Calculations on niobium carbide (NbC) (P-6m2, no. 187) (+1.6% uniaxial strain along [0001], other dimensions held) with PBEsol+SOC yield a D(E) averaged from about 0.2 eV below to about 0.2 eV above E_F of 0.855 states/eV per atom and a mean Fermi speed of 3.536 10⁵ m/s.
With WC, we obtain for the Nb-Pt-Pd compound Nb2PtPd3 (Pmm2, no. 25) a D(E) averaged from about 0.2 eV below to about 0.2 eV above E_F of 0.629 states/eV per atom.
With MS2, we obtain for the Nb-Cr-Sn compound Nb6Cr2Sn (Imm2, no. 44) a D(E) averaged from about 0.2 eV below to about 0.2 eV above E_F of 0.989 states/eV per atom.
With HSE03, we obtain for LaYFe2CSi2 (Cm, no. 8) (+1.2% uniaxial strain along [010]) a D(E) averaged from about 0.2 eV below to about 0.2 eV above E_F of 0.314 states/eV per atom, an E_strain of 1.611 meV per atom and a uniaxial stress (tension positive) of 2.622 GPa.
Calculations on chromium nickel silicide (CrNi6Si) (P4/mmm, no. 123) with PBEsol+SOC yield a D(E) averaged from about 0.2 eV below to about 0.2 eV above E_F of 0.947 states/eV per atom, a maximum local spin moment of 1.753 μB and a maximum absolute m_orb over all atomic sites of 0.006 μB.
Calculations on a sheet of CrSe2 with DFT (LDA) (remark: not the ground state) yield a D(E) averaged from about 0.2 eV below to about 0.2 eV above E_F of 1.158 states/eV per atom, a spin polarization ratio near the Fermi energy of 68.86 % and a maximum local spin moment of 1.952 μB.
With WC, we obtain for zirconium molybdenum nitride (Zr4MoN5) (R-3m, no. 166) a D(E) averaged from about 0.2 eV below to about 0.2 eV above E_F of 0.459 states/eV per atom.
Calculations on lanthanum nickel oxide (LaNiO4) (P-1, no. 2) with MS-PBEl yield a D(E) averaged from about 0.2 eV below to about 0.2 eV above E_F of 0.263 states/eV per atom, a spin polarization ratio near the Fermi energy of -82.15 % and a maximum local spin moment of 0.730 μB.
Calculations on the Zr-Pd compound Zr3Pd5 (P4/mmm, no. 123) (+2.25% uniaxial strain along [110]) with r2SCAN-L yield a D(E) averaged from about 0.2 eV below to about 0.2 eV above E_F of 0.548 states/eV per atom.
With optB86b-vdW, we obtain for the Ta-Ru compound TaRu7 (Fm-3m, no. 225) a D(E) averaged from about 0.2 eV below to about 0.2 eV above E_F of 0.942 states/eV per atom.
Calculations on Mn2FeSi (I4/mmm) with PBEsol+SOC (remark: doubtful) yield a D(E) averaged from about 0.2 eV below to about 0.2 eV above E_F of 0.857 states/eV per atom, a maximum local spin moment of 2.356 μB and a maximum absolute m_orb over all atomic sites of 0.014 μB.
Calculations on the Na-Hg-Ca-Bi compound Na2Hg2CaBi2 (R-3m, no. 166) (+2% biaxial strain in the (0001) plane) with TM yield a D(E) averaged from about 0.2 eV below to about 0.2 eV above E_F of 0.342 states/eV per atom.
Calculations on NiRu (Pm-3m) (on the lattice of NiCu) with mBEEF yield a D(E) averaged from about 0.2 eV below to about 0.2 eV above E_F of 0.899 states/eV per atom, a mean Fermi speed of 5.466 10⁵ m/s and a maximum local spin moment of 0.000 μB.
With DFT-PBEsol, we obtain for titanium tungsten ruthenium silicide (TiWRu2Si4) (P2/m, no. 10) (on the lattice of TiWNi2Si4) a D(E) averaged from about 0.2 eV below to about 0.2 eV above E_F of 0.623 states/eV per atom.
With DFT-HSE06, we obtain for NaAu3MnTe4 (P-43m) (on the lattice of NaAu3TiTe4) (remark: doubtful) a D(E) averaged from about 0.2 eV below to about 0.2 eV above E_F of 0.349 states/eV per atom.
With TPSS, we obtain for the Y-Sc-In compound Y3ScIn4 (Im-3m, no. 229) a D(E) averaged from about 0.2 eV below to about 0.2 eV above E_F of 0.536 states/eV per atom.
With DFT-HSE06, we obtain for the Co-Ni compound Co3Ni (Pmmn, no. 59) a D(E) averaged from about 0.2 eV below to about 0.2 eV above E_F of 0.371 states/eV per atom, a spin polarization ratio near the Fermi energy of -49.09 % and a maximum local spin moment of 2.061 μB.
Calculations on BaPbMnZn2As2O2 (I4mm, no. 107) with DFT-PBEsol yield a D(E) averaged from about 0.2 eV below to about 0.2 eV above E_F of 0.261 states/eV per atom, a spin polarization ratio near the Fermi energy of -60.05 % and a maximum local spin moment of 3.964 μB.
With DFT (LDA), we obtain for manganese germanide (Mn5Ge) (P-62m, no. 189) a D(E) averaged from about 0.2 eV below to about 0.2 eV above E_F of 0.958 states/eV per atom.
Calculations on RbGeO (I4/mmm) (at 1 GPa) with DFT-HSE06 yield a D(E) averaged from about 0.2 eV below to about 0.2 eV above E_F of 0.138 states/eV per atom.
With DFT-HSE06, we obtain for Hf4AuGeC2 (P-6m2, no. 187) (-1.5% biaxial strain in the (0001) plane) a D(E) averaged from about 0.2 eV below to about 0.2 eV above E_F of 0.393 states/eV per atom, an E_strain of 7.329 meV per atom and a mean in-plane stress σ_∥ (positive = tensile) of -4.900 GPa.
With HSEsol+SOC, we obtain for platinum lead phosphide (Pt5PbP) (P4/mmm, no. 123) a D(E) averaged from about 0.2 eV below to about 0.2 eV above E_F of 0.292 states/eV per atom.
Calculations on Fe3Ni (Immm) with DFT (LDA) yield a D(E) averaged from about 0.2 eV below to about 0.2 eV above E_F of 1.130 states/eV per atom, a mean Fermi speed of 2.479 10⁵ m/s, a spin polarization ratio near the Fermi energy of -44.77 % and a maximum local spin moment of 2.521 μB.
With DFT-HSE06, we obtain for the Ru-Co-Ni compound Ru2CoNi4 (Imm2, no. 44) a D(E) averaged from about 0.2 eV below to about 0.2 eV above E_F of 0.430 states/eV per atom, a spin polarization ratio near the Fermi energy of -24.59 % and a maximum local spin moment of 2.109 μB.
Calculations on the Ag-Al compound Ag2Al (Cmcm, no. 63) with LDA (VWN) yield a D(E) averaged from about 0.2 eV below to about 0.2 eV above E_F of 0.272 states/eV per atom.
Calculations on the Fe-Co compound Fe3Co2 (P-3m1, no. 164) with DFT-PBEsol yield a D(E) averaged from about 0.2 eV below to about 0.2 eV above E_F of 0.674 states/eV per atom, a spin polarization ratio near the Fermi energy of -53.48 %, a maximum local spin moment of 2.725 μB, a MAE density (easy axis if positive) of -0.561 MJ/m³ and an orbital magnetic moment μ_L of the most magnetic species of 0.059 μB. Experimentally, Fe0.6Co0.4 (alloy) has a magnetic anisotropy constant of 0.0045 MJ/m³ (293 K, K1; composition in %).
Calculations on the Hf-Cr compound Hf5Cr (Cmmm, no. 65) with EV93 yield a D(E) averaged from about 0.2 eV below to about 0.2 eV above E_F of 1.177 states/eV per atom.
Calculations on niobium vanadium nitride (Nb2VN3) (R32, no. 155) (+1.6% uniaxial strain along [1-100]) with optB88-vdW yield a D(E) averaged from about 0.2 eV below to about 0.2 eV above E_F of 0.149 states/eV per atom.
With r2SCAN+rVV10, we obtain for SnPtS3Te (P3m1, no. 156) (+1.6% uniaxial strain along [11-20], other dimensions held) a D(E) averaged from about 0.2 eV below to about 0.2 eV above E_F of 0.212 states/eV per atom, an E_strain of 2.046 meV per atom and a uniaxial stress (tension positive) of 2.056 GPa.
With DFT-r2SCAN, we obtain for vanadium nitride (V4N3) (I4/mmm, no. 139) (on the lattice of Nb4N3) a D(E) averaged from about 0.2 eV below to about 0.2 eV above E_F of 0.944 states/eV per atom.
With DFT-r2SCAN, we obtain for yttrium selenide (YSe2) (C2/m, no. 12) (on the lattice of ScSe2) a D(E) averaged from about 0.2 eV below to about 0.2 eV above E_F of 0.149 states/eV per atom.
Calculations on the Ti-Ru-Cu compound TiRuCu (I4mm, no. 107) with DFT-PBEsol yield a D(E) averaged from about 0.2 eV below to about 0.2 eV above E_F of 0.911 states/eV per atom, a mean Fermi speed of 2.324 10⁵ m/s, a VRH shear modulus G of 68.95 GPa, an isotropic Young's modulus in the Voigt–Reuss–Hill (VRH) scheme of 185.0 GPa, a single-crystal elastic constant C11 of 276.3 GPa and a single-crystal elastic constant C12 of 172.4 GPa.